Calculated properties

Mo(110)-(2×1)-O (θ = 1/2, 3-fold hollow sites), O atom (bonded to H and C, and to 2 Mo of the surface) of intact adsorbed MeOH, surface concentration Γ = 0.89 nm⁻² / r2SCAN ΔSCF on r2SCAN+rVV10 geometries (remark: not checked against measurements) / core-level O 1s binding-energy shift (relative to O bonded to H and C in gaseous MeOH, after adding the adsorbate-free surface's work function) -0.05 eV / initial-state part of the O 1s shift (relative to O bonded to H and C in gaseous MeOH, after adding the adsorbate-free surface's work function) 3.33 eV / final-state (screening) part of the O 1s shift (relative to O bonded to H and C in gaseous MeOH, after adding the adsorbate-free surface's work function) -3.38 eV
amorphous-phase In2O3, O atom (neighbours In at 2.08 Å (which has 5 O), In at 2.09 Å (6 O), In at 2.21 Å (5 O); 3.61 Å from the defect) at an O vacancy (charge 0; the missing O was bonded to 3 In; nearest metals In at 1.9 Å, In at 2.4 Å, In at 3.1 Å, In at 3.7 Å and In at 3.8 Å) / LAK ΔSCF on r2SCAN geometries (remark: not checked against measurements; a learned potential made the glass; the structure isn't a minimum in HSE06; it may ionize in a larger cell; includes a lasting rearrangement of the glass) / core-level O 1s binding-energy shift (relative to its element's mean in the defect-free film) -0.33 eV
amorphous phase of In-Ga-Zn-O with 3:1:2 cation stoichiometry, O atom (neighbours Ga at 1.86 Å (which has 4 O), In at 2.11 Å (5 O), In at 2.22 Å (5 O); 3.56 Å from the defect) at an O vacancy holding one H (charge -1; as H on metal; the missing O was bonded to 4 In; nearest metals In at 1.9 Å, In at 2.0 Å, In at 2.3 Å, In at 2.3 Å and Ga at 3.5 Å) / LAK ΔSCF on r2SCAN geometries (remark: not checked against measurements; a learned potential made the glass; metals trap two of the electrons, and in HSE06 such forms are almost never as stable as charge +1; without the cell's charged background, about 0.2 eV higher per unit of positive charge) / core-level O 1s binding-energy shift (relative to its element's mean in the defect-free film) -0.37 eV
amorphous-phase InGaZnO4, O atom (neighbours Ga at 1.91 Å (which has 4 O), In at 2.08 Å (5 O), Zn at 2.19 Å (4 O), In at 2.38 Å (3 O); 2.98 Å from the defect) at an O vacancy holding one H (charge -1; as H on metal; the missing O was bonded to 3 In and 1 Zn; nearest metals In at 2.1 Å, Zn at 2.3 Å, In at 2.5 Å, In at 2.8 Å and Ga at 3.0 Å) / HSE06 ΔSCF on r2SCAN geometries (remark: not checked against measurements; a learned potential made the glass; it may ionize in a larger cell; metals trap two of the electrons, and in HSE06 such forms are almost never as stable as charge +1; includes a lasting rearrangement of the glass; without the cell's charged background, about 0.2 eV higher per unit of positive charge) / core-level O 1s binding-energy shift (relative to its element's mean in the defect-free film) 0.59 eV
amorphous phase of In-Ga-Zn-O with 1:2:1 cation stoichiometry, O atom (neighbours Zn at 1.98 Å (which has 4 O), Zn at 2.00 Å (4 O), In at 2.17 Å (6 O), In at 2.22 Å (5 O); 2.65 Å from the defect) at interstitial H (charge -1; as H on metal; nearest metals In at 1.8 Å, Ga at 2.2 Å, Ga at 2.7 Å, Zn at 3.1 Å and In at 3.1 Å) / HSE06 ΔSCF on r2SCAN geometries (remark: not checked against measurements; a learned potential made the glass; usually not the lowest form at this charge; without the cell's charged background, about 0.2 eV higher per unit of positive charge) / core-level O 1s binding-energy shift (relative to its element's mean in the defect-free film) -0.54 eV
amorphous InGa3Zn2O8 capped with amorphous HfO2, O atom (bonded to 2 Ga at 1.87 to 1.96 Å and 1 In at 2.24 Å; 2.7 Å from the defect's centre; 2.5 Å into the amorphous InGa3Zn2O8 from the interface) at an O vacancy (charge 0; 2.5 Å into the amorphous InGa3Zn2O8 from the interface) in a stack / HSE06 ΔSCF (remark: atoms' shifts narrowly missed their lab check; one small model of the interface) / core-level O 1s binding-energy shift (relative to the same atom without the defect) 0.09 eV
pristine iridium (111) substrate, O atom (bonded to C and Si, and to Ir of the surface) of intact adsorbed SiMe3(OMe), surface concentration Γ = 0.98 nm⁻² / r2SCAN ΔSCF on r2SCAN+rVV10 geometries (remark: not checked against measurements) / core-level O 1s binding-energy shift (relative to O bonded to C and Si in gaseous SiMe3(OMe), after adding the adsorbate-free surface's work function) -0.12 eV / initial-state part of the O 1s shift (relative to O bonded to C and Si in gaseous SiMe3(OMe), after adding the adsorbate-free surface's work function) 2.53 eV / final-state (screening) part of the O 1s shift (relative to O bonded to C and Si in gaseous SiMe3(OMe), after adding the adsorbate-free surface's work function) -2.65 eV
corundum (Al2O3), pair made of an O vacancy and a F dopant on an O site (VO–FO), charge +1, atom: O with 4 Al at 1.88 to 1.96 Å, 2.6 Å from the defect / r2SCAN ΔSCF (remark: such values missed their lab check) / core-level O 1s binding-energy shift (relative to the perfect crystal) 0.49 eV / initial-state part of the O 1s shift (relative to the perfect crystal) 0.67 eV / final-state (screening) part of the O 1s shift (relative to the perfect crystal) -0.18 eV
amorphous In-Ga-Zn oxide (In:Ga:Zn = 2:1:1), O atom (neighbours Zn at 2.07 Å (which has 4 O), In at 2.15 Å (5 O), In at 2.26 Å (5 O), In at 2.35 Å (6 O)), defect-free, quenched sample 5 / LAK ΔSCF on r2SCAN geometries (remark: not checked against measurements; a learned potential made the glass) / core-level O 1s binding-energy shift (relative to its element's mean in the defect-free film) -0.07 eV
SiO2/GaN system (polar GaN orientations), O atom (bonded to 1 H at 1.03 Å, 1 Si at 1.65 Å and 1 Ga at 1.94 Å; bonded to the added H; 1.8 Å into the amorphous SiO2 from the interface at the N face (000-1) of GaN) at interstitial H (charge +1; 2.4 Å into the amorphous SiO2 from the interface at the N face (000-1) of GaN) in a stack / HSE06 ΔSCF (remark: atoms' shifts narrowly missed their lab check; one small model of the interface) / core-level O 1s binding-energy shift (relative to the mean line inside the amorphous SiO2 without the defect) 1.74 eV
amorphous HfO2 with a surface OH density of 6.7 nm⁻², O atom (in Cl2HHfO; bonded to H and Hf, and to Hf of the surface; accepting an H bond from O) of the adsorbed product of the step O-HfCl3* + H2O → O-HfCl2(OH)* + HCl (earlier: HfCl4 binds at O-H and loses Cl as HCl), surface concentration Γ = 0.84 nm⁻² / HSE06 ΔSCF on r2SCAN+rVV10 geometries (remark: not checked against measurements; one small patch, and a learned potential made the glass; the product may have lower forms) / core-level O 1s binding-energy shift (relative to O bonded to 2 H in gaseous H2O) -3.40 eV
amorphous Al2O3 between Mo(110) electrodes with 6.2 more O per nm², O atom (bonded to 3 Al at 1.77 to 2.07 Å; 1.7 Å from the defect's centre; 3.1 Å into the amorphous Al2O3 from the electrode's outer plane) at an O vacancy (3.9 Å into the amorphous Al2O3 from the electrode's outer plane) in a stack / r2SCAN ΔSCF (remark: atoms' shifts narrowly missed their lab check; one small model of the interface; the stack has a lower, rebuilt form; includes a wider rearrangement of the stack) / core-level O 1s binding-energy shift (relative to the same atom without the defect) 1.31 eV